First-principles data

compound & system & method & remark & quadrupole coupling C_Q of ¹¹⁵In [MHz] & field-gradient asymmetry η \\
\hline
amorphous ternary oxide containing indium and gallium in a mole ratio of 2 to 1 & In atom (bonded to 6 O at 2.08 to 2.47 Å), quenched structure 4, no defects & r2SCAN & such values missed their lab check, which had only other elements; a learned potential made the glass; the sign means little, as η is near 1 & 276 & 0.92 \\
amorphous ternary oxide containing indium and zinc in a mole ratio of 5 to 1 & In atom (bonded to 6 O; 2.95 Å from the defect) at interstitial H (charge -1; as a hydroxyl; nearest metals In at 2.6 Å, In at 2.6 Å, In at 2.7 Å, Zn at 2.9 Å and In at 2.9 Å) & r2SCAN & such values missed their lab check, which had only other elements; a learned potential made the glass; it may ionize in a larger cell; metals trap two of the electrons, and in HSE06 such forms are almost never as stable as charge +1; includes a lasting rearrangement of the glass & -116 & 0.72 \\